Calculations on CrHfN [P4/nmm] with r²SCAN yield a mass density of 11.45 g/cm³, a nearest-neighbor distance averaged over all atoms of 2.124 Å, a cell length a of 3.103 Å, a c of 7.367 Å and an average Hf-site bond length (5 nearest neighbors) of 2.223 Å.

Calculations on Sr2Mg2PdPtSi4 [C222] (+2.25% biaxial strain in the (100) plane) with r2SCAN+SOC yield a DOS near EF (about ±0.2 eV) of 0.308 states/eV per atom, a strain-induced change in total energy of 10.41 meV/atom and a mean in-plane normal stress in the tension-positive convention of 3.680 GPa.

With BEEF-vdW, we obtain for HfO2 [P42/nmc] (-2.4% biaxial strain in the (001) plane) a strain-induced change in total energy of 24.36 meV/atom and a mean in-plane normal stress in the tension-positive convention of -14.37 GPa.

Calculations on Be2Li2PAs [P4mm] with PET-OMat-S (machine-learned potential) (remark: without LO-TO splitting) yield a maximum zone-center phonon frequency (no LO-TO splitting) of 582 1/cm.

Calculations on Al6ZrTi2 [P6/mmm] with LDA yield a calculated band gap of 0.00 eV.

With BLYP, we obtain for InCsBr2 [R-3m] a volume per atom of 47.3 Å³/atom.

Calculations on AlSrSi [P4/nmm] (on the lattice of CaAlSi) with r²SCAN yield a DOS near EF (about ±0.2 eV) of 0.654 states/eV per atom, an isotropically averaged Drude plasma energy of 4.128 eV, a Drude plasma frequency for light polarized in the basal plane of 4.564 eV, a Drude ħω_p (c-axis component) of 3.074 eV, an orientation-averaged ρλ product of 13.87 10⁻¹⁶ Ω m² and a product of resistivity and electron mean free path in the ab plane of 11.69 10⁻¹⁶ Ω m².

With OFR2, we obtain for Ga2AlPSb2 [I-4m2] a volume per atom of 20.7 Å³/atom.

Calculations on CuInTe2 (copper indium telluride) [I-42d] (-1% uniaxial strain along [100]) with GGA-PBEsol (remark: without LO-TO splitting) yield a maximum zone-center phonon frequency (no LO-TO splitting) of 182 1/cm.

With HSE, we obtain for CuRu3 [Pmmm] a softest optical mode frequency at q = 0 (negative if unstable) of 123.8 1/cm.

With HLE17, we obtain for Pb2ZnMgBr8 [C2/m] a calculated Eg^dir of 3.834 eV.

With r²SCAN, we obtain for CoB (cobalt monoboride) [Pnma] (+1.6% biaxial strain in the (001) plane) (remark: without LO-TO splitting) a maximum zone-center phonon frequency (no LO-TO splitting) of 697 1/cm.

Calculations on CuNiCrS4 [I222] with vdW-DF-cx yield a DOS near EF (about ±0.4 eV) of 0.558 states/eV per atom and an enthalpy of mixing ΔH_mix from the I-42m end members Cu2CrS4 and Ni2CrS4 of 4.719 meV/atom.

Calculations on BiKSSe [R3m] with PET-OMAD-S (machine-learned potential) yield a volume per atom of 28.2 Å³/atom.

With HSE, we obtain for SrCaZnAs2 [Cmc21] (-0.8% biaxial strain in the (100) plane) a volume per atom of 25.0 Å³/atom.

Calculations on SnHf3H [Pm-3m] with GGA-PBEsol yield an isotropically averaged Drude plasma energy of 3.622 eV, an orientation-averaged ρλ product of 11.93 10⁻¹⁶ Ω m² and a ν (Hill average) of 0.383.

With rVV10, we obtain for HSbS2 [C2/m] a volume per atom of 21.6 Å³/atom.

Calculations on Al3Co2Ti [P4/mmm] with GGA-PBEsol yield a softest optical mode frequency at q = 0 (negative if unstable) of 156.4 1/cm, a phonon resistivity ρph perpendicular to c at room temperature of 13.14 μΩ·cm, a 300 K lattice-scattering resistivity along c of 16.50 μΩ·cm, a λe-ph of 0.176 and an electron MFP at room temperature of 12.71 nm.

With r²SCAN, we obtain for AuV [P4/nmm] (at 4 GPa) a cell length a of 3.174 Å, a c of 6.020 Å, a mass density of 13.58 g/cm³, a nearest-neighbor distance averaged over all atoms of 2.652 Å, a shortest V–X distance (X in the first shell) of 2.614 Å and a maximum distance from V to its first-shell neighbors of 2.823 Å.

Calculations on HfRuCoAl [F-43m] with HSEsol (remark: doubtful) yield a calculated Eg^dir of 0.551 eV.

Calculations on Pd3Zr [I4/mmm] with GGA-PBEsol (remark: without LO-TO splitting) yield a maximum zone-center phonon frequency (no LO-TO splitting) of 187 1/cm.

Calculations on MoNb7 [P4/mmm] with GGA-PBEsol yield a softest optical mode frequency at q = 0 (negative if unstable) of 111.8 1/cm.

With LDA+SOC, we obtain for GaAu2BaGe [I-4m2] a DOS near EF (about ±0.2 eV) of 0.452 states/eV per atom.

Calculations on CsIO3 (cesium iodate) [Pmn2_1] with HSE yield a cell length a of 6.709 Å, a lattice parameter b of 4.722 Å, a c of 6.732 Å, a mass density of 4.794 g/cm³ and a nearest-neighbor distance averaged over all atoms of 2.091 Å. Experiment gives CsIO3 (phase not stated) a density of 4.934 g/cm³ (293 K).